First-principles data

O vacancy with added N near the amorphous HfO$_{2}$/amorphous SiO$_{2}$ interface (model 2) (depth in a-HfO$_{2}$ = 1.0 Å, relative to interface 1) was studied in HISS (remark: one site in one model; a metastable level in HSE06; includes a wider rearrangement of the stack; the same calculation in HSE06 missed its lab check), where its ε(+3/+2) − E$_{VBM}$, a-HfO$_{2}$ equals 2.23 eV.